Computed values

## reaction Mo(N(CH3)2)* + H* → Mo* + HN(CH3)2* on Si-terminated tetragonal MoSi2(112)
rev-vdW-DF2 results
remark: this method missed its lab check; the saddle is only one stage's, and another may be higher; DFT didn't follow the whole path
activation energy Ea (reference: reactants adsorbed separately): 1.49 eV

## wz-GaN with a cation-site Gd concentration of 33.3%, zero stress, one Ga32Gd16N48 special quasirandom structure (SQS)
r²SCAN+rVV10 results
mean Born effective charge of gallium at right angles to the c axis: 2.73 e
mean c-axis Born effective charge of Ga: 2.80 e
mean Born effective charge of gadolinium at right angles to the c axis: 3.21 e
mean c-axis Born effective charge of Gd: 3.46 e
mean Born effective charge of nitrogen at right angles to the c axis: -2.89 e
mean c-axis Born effective charge of N: -3.02 e

## gaseous AlMeF2, name: difluoro(methyl)aluminium
r²SCAN-D4//ωB97X-D3(BJ) results
remark: not checked against measurements
EA_ad: 0.53 eV
first VDE of the corresponding monoanion: 1.45 eV

## amorphous SiO2 with 4.1 OH per nm², etch step (*O)2SiF2 + COF2(g) → (*O)SiF3 + *OCOF (COF2 breaking the Si-O back bond; once the site has reacted with 1 HF), at the Si that starts bonded to F at 1.57, F at 1.58, O at 1.59 and O at 1.61 Å, whose 1.61 Å bond breaks, 1.45 nm² cell
transition-state theory on HSE06-D3(BJ)//r²SCAN+rVV10 results
remark: r2SCAN+rVV10 missed its lab check on barriers; one patch of a glass that a learned potential made; one site of one small amorphous model; the surface is metastable, as it has a lower form
log10 of the forward rate per vacant site (s⁻¹) from the gas at a reactant partial pressure of 1 Torr and 25 °C: -26.9
log10 of the forward rate per vacant site (s⁻¹) from the gas at a reactant partial pressure of 1 Torr and 250 °C: -15.2
log10 of the forward rate per vacant site (s⁻¹) from the gas at a reactant partial pressure of 1 Torr and 600 °C: -8.8
log10 of the elementary-step rate constant in s⁻¹ from the adsorbed state at T = 25 °C: -24.0
log10 of the elementary-step rate constant in s⁻¹ from the adsorbed state at T = 250 °C: -9.0
log10 of the elementary-step rate constant in s⁻¹ from the adsorbed state at T = 600 °C: -1.0

## β-Ga2O3(-201) slab in vacuum (6 cation layers, bulk space group C2/m), indexing cell 12.2 × 3.0 × 5.8 Å, surface cell 2×1, H2O coverage per face: 1 per 45 Å²
r²SCAN+rVV10 results
remark: not checked against measurements; sensitive to the arrangement of H; the k-mesh can miss a band edge
VBM depth below the mean vacuum level of the two faces: 7.34 eV
E_vac − E_CBM averaged over both faces: 4.51 eV
calculated band-gap energy (counting any surface states): 2.8 eV

## adsorbed CH3I on the Si termination of C49-TiSi2(021) (indexed with a < c < b)
rev-vdW-DF2 results
vibrational zero-point energy change accompanying adsorption: 0 eV
net Bader charge of the adsorbate: -0.06 e
ΔΦ (after minus before adsorption) at one adsorbate per 1.36 nm²: -0.45 eV
highest unscaled harmonic adsorbate frequency ω_max: 3100 1/cm

## amorphous TaC with one Ta atom replaced by Au, averaged over sites
r2SCAN results
remark: a learned potential made the glass
electrons lost by Au according to Bader charge analysis: -0.30 e
atomic volume of Au from Bader analysis: 19.2 Å^3
Au magmom: 0.0 μ_B
d_min(Au–X), X = any neighbouring atom: 2.21 angstrom

## a-Si3N4 with 4.3 F/nm² and 4.3 NH/nm², reaction N-H* + Ru(tmm)(CO)3 → N-Ru(CO)3(tmm·H)* (Ru(tmm)(CO)3 = tricarbonyl(trimethylenemethane)ruthenium), 1.16 nm² supercell
r²SCAN+rVV10 results
remark: not checked against measurements; its edge-sharing tetrahedra may be unusually reactive; one patch of a glass that a learned potential made; the slab has a lower form
reaction energy with the products still adsorbed, referenced to the separated reactants: -0.38 eV

## amorphous InGaZnO4 (cooled at 3 K/ps), Zn atom (bonded to 4 O; 3.74 Å from the defect) at an O vacancy holding two H (charge +2; as one H on metal and a hydroxyl; the missing O was bonded to 2 In, 1 Ga and 1 Zn; nearest metals Ga at 1.9 Å, Zn at 2.1 Å, In at 2.3 Å, In at 2.5 Å and Zn at 3.3 Å)
r2SCAN results
remark: such values missed their lab check; a learned potential made the glass
C_Q (e²qQ/h) of ⁶⁷Zn: -11.4 MHz
ηQ: 0.44

## a-MoO3 surface (4.1 OH nm⁻²) representing the native oxide of molybdenum, reaction O-H* + HfCp(OMe)3 → O-Hf(C5H5)(OMe)2* + MeOH (HfCp(OMe)3 = (cyclopentadienyl)trimethoxohafnium), surface cell area 1.46 nm², p = 10 Pa
transition-state theory on r²SCAN+rVV10 results
remark: this method missed its lab check on sticking probabilities; an upper limit; from a constrained structure, not a true saddle; includes a rearrangement of the surface; one patch of a glass that a learned potential made; with estimated vibrations
Arrhenius parameter Ea for the rate constant from the adsorbed state at 250 °C: 0.88 eV
log10 of the frequency factor for reaction of the adsorbed molecule in s⁻¹ at 250 °C: 13.6
log10 of the rate constant from the adsorbed state in s⁻¹ at 250 °C: 5.2

## amorphous In-Ga-Zn-O (In:Ga:Zn = 5:1:3), O atom (neighbours Zn at 1.88 Å (which has 4 O), Zn at 1.91 Å (4 O), In at 2.07 Å (5 O); 3.73 Å from the defect) at an O vacancy (charge 0; the missing O was bonded to 3 In; nearest metals In at 2.0 Å, Zn at 2.2 Å, In at 2.4 Å, In at 2.5 Å and In at 2.9 Å), 1 eV broadening, energies calibrated against the measured ZnO peak
LAK with a full core hole on r²SCAN geometries results
remark: not checked against measurements; a learned potential made the glass; the structure isn't a minimum in HSE06; it may ionize in a larger cell
σ_peak (O K-edge absorption, 1st of 3 peaks): 0.97 Mb
X-ray absorption cross-section σ at the 2nd of 3 O K-edge peaks: 0.58 Mb
O K-edge XAS peak height (absolute cross section, 3rd of 3 peaks): 0.35 Mb

## amorphous In-Ga-Zn-O (In:Ga:Zn = 4:2:3), Zn atom (bonded to 4 O at 1.89 to 2.10 Å), non-defective cell, melt-quench realization 3
r²SCAN with semicore states results
remark: such values missed their lab check; a learned potential made the glass
C_Q (e²qQ/h) of ⁶⁷Zn: -26.6 MHz